DFT results

compound; space group; system; method; result
RhNiZnGa; F4̄3m, No. 216; under biaxial strain of +3.6% in the (110) plane, other dimensions fixed; r²SCAN; "DOS within ~0.2 eV of EF 0.504 states/eV per atom; mean carrier speed at the Fermi energy 4.534 10⁵ m/s; strain energy 38.12 meV per atom; mean in-plane stress σ∥ (positive = tensile) 12.19 GPa"
Cu₃Mg; Pm3̄m, No. 221; -; PBEsol; "DOS within ~0.2 eV of EF 0.310 states/eV per atom; Hill-averaged shear modulus GH 46.02 GPa; E_VRH 121.5 GPa; c11 143.2 GPa; c12 97.31 GPa; c44 73.16 GPa"
V₂GaO₆; C2/m, No. 12; -; PBEsol+SOC; "DOS within ~0.2 eV of EF 0.423 states/eV per atom; maximum local spin moment 0.497 Bohr magnetons; largest magnitude of the atomic orbital moment μL 0.009 Bohr magnetons"
LiNbPt2; P4/mmm; -1% biaxial strain in the (001) plane; r²SCAN; "DOS within ~0.2 eV of EF 0.587 states/eV per atom; mean in-plane stress σ∥ (positive = tensile) -2.463 GPa"
TiMo; Fd3̄m, No. 227; -; HSE06; "DOS within ~0.2 eV of EF 1.176 states/eV per atom; Hill-averaged shear modulus GH 42.09 GPa; E_VRH 117.7 GPa; c11 258.2 GPa; c12 160.2 GPa; c44 38.03 GPa"
CoNi₆Sb; P4/mmm, No. 123; -0.5% (110) biaxial strain; GAM; "DOS within ~0.2 eV of EF 1.279 states/eV per atom; degree of spin polarisation around EF -75.06 %; maximum local spin moment 2.051 Bohr magnetons"
Ti₅Pb; Cmmm, No. 65; in the unit cell of Ti₅Ge; r²SCAN; DOS within ~0.2 eV of EF 0.997 states/eV per atom
CaMgHg₂Al₂; P3̄m1, No. 164; -; TM; DOS within ~0.2 eV of EF 0.347 states/eV per atom